DFT results

4-layer MoS2 with AbA BcB AbA BcB stacking, stacking read from the bottom up, capitals denote anions, electrostatically doped in a symmetric double-gate geometry, carrier temperature 300 K, ions clamped; r2SCAN+rVV10 (remark: not checked against measurements); share of the carriers on layer 3 from the bottom with 1×10¹³ holes per cm² 0.35; share of the carriers on layer 4 from the bottom with 1×10¹³ holes per cm² 0.12; share of the carriers on layer 1 from the bottom with 0.3×10¹³ holes per cm² 0.11; share of the carriers on layer 2 from the bottom with 0.3×10¹³ holes per cm² 0.42; share of the carriers on layer 3 from the bottom with 0.3×10¹³ holes per cm² 0.36; share of the carriers on layer 4 from the bottom with 0.3×10¹³ holes per cm² 0.10